First-principles data

When orthorhombic Zr2CoPd3Ge3 in Amm2, #38 is calculated with r2SCAN meta-GGA, the E_f is -0.58 eV/atom.
We ran optPBE-vdW on a neutral Rh-on-Ti antisite in TiRhCo4 in F-43m (24-atom cell, from the pure elements) (remark: doubtful) and found that its formation enthalpy is 1.60 eV.